Simulation summary

| Formula | Symmetry | Case | Method | Result |
|---|---|---|---|---|
| Re4Ru | No. 139 | P = 3 GPa | r2SCAN | mean density of states in a window of roughly ±0.2 eV centred on E_F 0.887 states/eV per atom |
| Si3Sn5 | No. 215 | fixed Sn5Ge3 cell | LDA | bulk modulus 48 GPa |